Cd2SnO4 (space group Pbam), Cl substituting for O (5-fold site), 1 in 16 / DFT (r2SCAN) / substitution energy: 2.6 eV
Ba₂PdZn₄Ge₃ (space group C222), Ga-on-Zn substitution (Ga_{Zn}) (site 3 of 3), 1 of 12 replaced / r²SCAN+SOC (remark: doubtful: it includes the strain energy of another functional's geometry) / substitution energy: -0.2 eV
Zn₃SSeTe (space group Imm2), Cl-on-Se substitution (Cl_{Se}), 1 of 5 replaced / hybrid DFT (HSE06) (remark: doubtful: it includes the strain energy of another functional's geometry) / substitution energy: 1.7 eV
Ga7N2P2As3 (space group P1), O substituting for N (site 2 of 2), 1 in 4 / AM05 (remark: doubtful: it includes the strain energy of another functional's geometry) / substitution energy: -1.6 eV
LaYIr2P2O2 (space group P4mm), Se substituting for P (site 1 of 2), 1 in 8 / r²SCAN+SOC / substitution energy: 1.0 eV
Mg₂MnO₃ (space group C2/m), Li-on-Mg substitution (Li_{Mg}), 1 of 8 replaced / GAM (remark: doubtful: it includes the strain energy of another functional's geometry) / substitution energy: 1.2 eV
barium tin oxide (BaSnO₃) (space group Imma), Rb-on-Ba substitution (Rb_{Ba}), 1 of 6 replaced / PET-OMat-S (machine-learned potential) (remark: doubtful) / substitution energy: 4.4 eV
Pt₂Ga₂Al (space group P3̄m1), Sn-on-Ga substitution (Sn_{Ga}), 1 of 18 replaced / DFT-LDA (remark: doubtful: it includes the strain energy of another functional's geometry) / substitution energy: 0.6 eV